When Ga incorporated on the Co sublattice (Ga_Co) in CoCa₂C₂N₂ (Ibam, orthorhombic) (1 in every 4 substituted) is calculated with HSE06, the D(E) averaged from about 0.4 eV below to about 0.4 eV above EF is 0.138 states/eV per atom.

We ran PBEsol on Mo substituting for Ta in MgTiTa (P4/nmm) (1 in 8) and found that its D(E) averaged from about 0.4 eV below to about 0.4 eV above EF is 0.975 states/eV per atom.

When Ni incorporated on the Cu sublattice (Ni_Cu) in Al₃CuPt₄Sr₂ (P4̄m2, tetragonal) (1 in every 4 substituted) is calculated with BLYP, the D(E) averaged from about 0.4 eV below to about 0.4 eV above EF is 0.481 states/eV per atom.

When Ga incorporated on the Ge sublattice (Ga_Ge) in CoIrGe₂ (Fm3̄m, cubic) (1 in every 16 substituted) is calculated with PBEsol (remark: doubtful: the average over energy may be far from the value at the Fermi level itself, and can even change the other way), the D(E) averaged from about 0.4 eV below to about 0.4 eV above EF is 0.623 states/eV per atom and the spin polarisation of the electronic states near the Fermi level is -23.59 %.

We ran rev-vdW-DF2 on Zn incorporated on the Li sublattice (Zn_Li) (14-fold site) in Al₄MgLi₃ (P4̄m2, tetragonal) (1 in every 12 substituted) and found that its D(E) averaged from about 0.4 eV below to about 0.4 eV above EF is 0.311 states/eV per atom.

We ran AM05 on Pt₃CoZr₂Si₄ (P4̄m2, tetragonal) and found that its D(E) averaged from about 0.4 eV below to about 0.4 eV above EF is 0.330 states/eV per atom.

We ran r2SCAN+SOC on Pb substituting for In in Zr2InN (P63/mmc) (1 in 8) and found that its D(E) averaged from about 0.4 eV below to about 0.4 eV above EF is 0.395 states/eV per atom.

When a neutral Ag-site vacancy (V_Ag) (site 1 of 3) in Ag₅F₆ (C2/m, monoclinic) (33-atom simulation cell) is calculated with LDA, the D(E) averaged from about 0.4 eV below to about 0.4 eV above EF is 0.545 states/eV per atom.

We ran WC on Ag incorporated on the Rh sublattice (Ag_Rh) (site 1 of 2) in Rh₂Sr (P6₃/mmc, hexagonal) (12.5% Ag-doped) and found that its D(E) averaged from about 0.4 eV below to about 0.4 eV above EF is 1.069 states/eV per atom.

We ran r2SCAN+rVV10 on Sr₄SbP₂ (I4̄2d, tetragonal) and found that its D(E) averaged from about 0.4 eV below to about 0.4 eV above EF is 0.761 states/eV per atom.

When a neutral Fe-site vacancy (V_Fe) in NiFeSr₂O₆ (Fm3̄m, cubic) (40-atom simulation cell) is calculated with HSE06, the D(E) averaged from about 0.4 eV below to about 0.4 eV above EF is 0.199 states/eV per atom, the spin polarisation of the electronic states near the Fermi level is -31.10 % and the maximum local spin moment is 3.210 μ_B.

We ran PBEsol on a neutral W-site vacancy (V_W) in CuRuW₂Nb₄ (R3̄m, rhombohedral) (32-atom simulation cell) and found that its D(E) averaged from about 0.4 eV below to about 0.4 eV above EF is 0.644 states/eV per atom.